Simulation summary

formula	symmetry	system	functional	result
tetragonal CuRhRuTa	P4mm	-	PET-OMat-S (machine-learned potential)	C44 86.80 GPa; ν (Hill average) 0.337; longitudinal sound speed in the polycrystalline material 5.002 km s⁻¹; S-wave velocity of the polycrystalline material 2.482 km s⁻¹; Debye temperature derived from elastic moduli 340.1 K
rhombohedral ZnCSe3	R-3c	-	DFT (PBEsol)	C44 13.93 GPa; ν (Hill average) 0.344; longitudinal sound speed in the polycrystalline material 3.881 km s⁻¹; S-wave velocity of the polycrystalline material 1.894 km s⁻¹; Debye temperature derived from elastic moduli 234.0 K
B2 GaCo	-	constrained to the CoAl lattice	DFT (PBEsol)	C44 131.6 GPa; largest on-site spin moment 0.000 μ_B; unscreened plasma energy averaged over polarisation directions 4.317 eV; bulk resistivity × MFP, directional mean 13.60 10⁻¹⁶ Ω m²; ν (Hill average) 0.336; longitudinal sound speed in the polycrystalline material 5.865 km s⁻¹
tetragonal VZrC2	P4/mmm	-	SevenNet-l3i5 (machine-learned potential)	C44 120.3 GPa; ν (Hill average) 0.229; longitudinal sound speed in the polycrystalline material 8.485 km s⁻¹; S-wave velocity of the polycrystalline material 5.029 km s⁻¹; Debye temperature derived from elastic moduli 739.4 K